First-principles data

- Ga$_{2}$Al$_{4}$PAs$_{5}$ (#156): GFN1-xTB (tight binding) elastic constant C44 26.18 GPa
- chromium silicon telluride (#148), 2D slab, 1 layer: LDA net moment 0.60 μB per atom
- ordered Cd$_{0.75}$Hg$_{0.25}$Te (#215): r²SCAN energy of mixing from CdTe and HgTe in the F-43m structure 3.434 meV/atom
- YSc$_{2}$AlN$_{4}$ (#65): GGA-PBE elastic Debye temperature 745.8 K
- CoNiGeSi (#11), (001) surface plane, 5.9 Å film: r²SCAN density of states within about 0.2 eV of the Fermi level 0.475 states/eV per atom
- InGa$_{2}$AlP$_{4}$ (#8), (010) surface plane, 9.9 Å film: GGA-PBE surface energy 0.70 J/m²
- ordered ZnSe$_{0.5}$Te$_{0.5}$ (#115), neutral Se antisite on the Te site (Se$_{\mathrm{Te}}$), 32-atom cell, from the pure elements: PET-MAD-S 1.6 (machine-learned potential) defect formation energy -0.57 eV
- BaGa$_{2}$As$_{2}$ (#14), (010) surface plane, 15.2 Å film: PBE0@PBE ionization potential 4.76 eV